MgAg₂SnTe₄ (space group I4̄, No. 82), uniaxial [100] strain of +2.4%, laterally clamped; r2SCAN meta-GGA; energy relative to the unstrained structure: 2.975 meV atom⁻¹; tension-positive uniaxial stress: 1.166 GPa
MgInGaO₄ (space group R3m, No. 160), (0001) in-plane biaxial strain of -1%; SevenNet-l3i5 (machine-learned potential); energy relative to the unstrained structure: 1.823 meV atom⁻¹; avg. in-plane stress (+ = tension): -2.457 GPa
aluminum nitride (AlN) (space group P4₂/mnm, No. 136), (110) in-plane biaxial strain of -1%; DFT (PBEsol); energy relative to the unstrained structure: 3.083 meV atom⁻¹; avg. in-plane stress (+ = tension): -4.468 GPa
AgCu5 (space group P4/mmm), -1.5% uniaxial strain along [110]; EAM (force field); energy relative to the unstrained structure: 0.723 meV atom⁻¹; tension-positive uniaxial stress: -1.178 GPa
AcZn₂VN₄ (space group I4̄2m, No. 121), +1% [001] uniaxial strain; r2SCAN meta-GGA; energy relative to the unstrained structure: 0.319 meV atom⁻¹; tension-positive uniaxial stress: 0.761 GPa
GePTe₃ (space group R3̄, No. 148), (0001) in-plane biaxial strain of -1.5%; rVV10; energy relative to the unstrained structure: 2.919 meV atom⁻¹; avg. in-plane stress (+ = tension): -1.014 GPa
Mg₆SO₃Se₂ (space group P1, No. 1), (100) in-plane biaxial strain of +1%; SevenNet-0 (machine-learned potential); energy relative to the unstrained structure: 1.385 meV atom⁻¹; avg. in-plane stress (+ = tension): 1.221 GPa
wurtzite InN (space group P63mc), +1.5% uniaxial strain along [1-100]; DFT (PBEsol); energy relative to the unstrained structure: 1.508 meV atom⁻¹; tension-positive uniaxial stress: 2.285 GPa
MnFe2Co3 (space group P4/mmm), +2.4% biaxial strain in the (110) plane, other dimensions held; MEAM (force field); energy relative to the unstrained structure: 18.22 meV atom⁻¹; avg. in-plane stress (+ = tension): 9.857 GPa
Mg₂La₂Pd (space group I4/mmm, No. 139), under biaxial strain of +3% in the (001) plane, other dimensions fixed; PET-MAD-S 1.6 (machine-learned potential); energy relative to the unstrained structure: 13.03 meV atom⁻¹; avg. in-plane stress (+ = tension): 2.479 GPa
monoclinic indium monoselenide (space group C2/m, No. 12), [010]–[100] shear strain: +2.25%; optB88-vdW; energy relative to the unstrained structure: 0.912 meV atom⁻¹; shearing stress: 0.466 GPa
RuNiAgAl₂ (space group I4mm, No. 107), under biaxial strain of +2.25% in the (001) plane, other dimensions fixed; r2SCAN meta-GGA; energy relative to the unstrained structure: 15.54 meV atom⁻¹; avg. in-plane stress (+ = tension): 7.754 GPa
reidite-type hafnium orthosilicate, (110) in-plane biaxial strain of -1.2%; r2SCAN meta-GGA; energy relative to the unstrained structure: 4.112 meV atom⁻¹; avg. in-plane stress (+ = tension): -5.706 GPa
Mg2Cd3S5 (space group R-3m), +2% biaxial strain in the (10-10) plane; r2SCAN meta-GGA; energy relative to the unstrained structure: 7.152 meV atom⁻¹; avg. in-plane stress (+ = tension): 2.881 GPa
AgCuZnGeTe₄ (space group I4̄, No. 82), (001) in-plane biaxial strain of -0.75%; MACE-MPA-0 (machine-learned potential); energy relative to the unstrained structure: 0.425 meV atom⁻¹; avg. in-plane stress (+ = tension): -0.301 GPa
hexagonal zinc telluride (space group P6₃mc, No. 186), (101̄0) in-plane biaxial strain of +0.75%; DFT (PBEsol); energy relative to the unstrained structure: 0.917 meV atom⁻¹; avg. in-plane stress (+ = tension): 0.696 GPa
W2AlGaS8 (space group Cm), +6.75% shear strain between [010] and [100]; r2SCAN meta-GGA; energy relative to the unstrained structure: 10.13 meV atom⁻¹; shearing stress: 2.423 GPa
CsLiGeF6 (space group P312), +3% biaxial strain in the (0001) plane; BEEF-vdW; energy relative to the unstrained structure: 3.797 meV atom⁻¹; avg. in-plane stress (+ = tension): 1.344 GPa
La₄S₂TeSeH₄ (space group C2/m, No. 12), (001) in-plane biaxial strain of +1.6%; PET-MAD-S 1.6 (machine-learned potential); energy relative to the unstrained structure: 4.555 meV atom⁻¹; avg. in-plane stress (+ = tension): 2.195 GPa
RbY₂InS₄ (space group P6̄m2, No. 187), (112̄0) in-plane biaxial strain of +1%; CHGNet 0.3.0 (machine-learned potential); energy relative to the unstrained structure: 0.920 meV atom⁻¹; avg. in-plane stress (+ = tension): 0.514 GPa
CuBS₂ (space group I4̄2d, No. 122), +0.5% [110] uniaxial strain; DFT-LDA; energy relative to the unstrained structure: 0.183 meV atom⁻¹; tension-positive uniaxial stress: 0.993 GPa
WCo (space group Pmma), +1.5% biaxial strain in the (001) plane, other dimensions held; r2SCAN meta-GGA (remark: doubtful); energy relative to the unstrained structure: 12.58 meV atom⁻¹
Al₂In₂PAsSb₂ (space group Fmm2, No. 42), +2% [100] uniaxial strain; DFT (PBEsol); energy relative to the unstrained structure: 2.606 meV atom⁻¹; tension-positive uniaxial stress: 1.497 GPa
brownmillerite Sr₂In₂O₅ (space group Ima2, No. 46), +1% [001] uniaxial strain; DFT (PBEsol); energy relative to the unstrained structure: 0.616 meV atom⁻¹; tension-positive uniaxial stress: 1.287 GPa
sphalerite-type cadmium selenide, -1% [110] uniaxial strain; MACE-MPA-0+D3(BJ) (machine-learned potential); energy relative to the unstrained structure: 0.287 meV atom⁻¹; tension-positive uniaxial stress: -0.318 GPa
Ba₂ZrPbO₆ (space group Fm3̄m, No. 225), +0.5% [111] uniaxial strain; PET-MAD-S 1.6 (machine-learned potential); energy relative to the unstrained structure: 0.225 meV atom⁻¹; tension-positive uniaxial stress: 0.955 GPa
rock-salt CaO (space group Fm-3m), -1.6% uniaxial strain along [110]; PET-OMat-S (machine-learned potential); energy relative to the unstrained structure: 2.067 meV atom⁻¹; tension-positive uniaxial stress: -2.901 GPa
magnesium telluride (MgTe) (space group F4̄3m, No. 216), -1.2% [110] uniaxial strain; DFT (PBEsol); energy relative to the unstrained structure: 0.581 meV atom⁻¹; tension-positive uniaxial stress: -0.419 GPa
SnSiO₄ (space group I4̄, No. 82), (001) in-plane biaxial strain of +3%; GAM; energy relative to the unstrained structure: 2.274 meV atom⁻¹; avg. in-plane stress (+ = tension): 0.906 GPa
BaPdSiGe2 (space group I4mm), +2% biaxial strain in the (100) plane; MACE-MPA-0 (machine-learned potential); energy relative to the unstrained structure: 6.031 meV atom⁻¹; avg. in-plane stress (+ = tension): 2.155 GPa
sodium metaborate (NaBO₂) (space group Cmc2₁, No. 36), -3% [010] uniaxial strain; DFT-LDA (remark: doubtful: it relaxed to a cell whose proportions differ from the given one's by over 8%); energy relative to the unstrained structure: 1.640 meV atom⁻¹; tension-positive uniaxial stress: -1.278 GPa
CuInAl₃GaO₈ (space group R3m, No. 160), under biaxial strain of -1.5% in the (0001) plane, other dimensions fixed; PET-MAD-S 1.6 (machine-learned potential); energy relative to the unstrained structure: 5.972 meV atom⁻¹; avg. in-plane stress (+ = tension): -6.516 GPa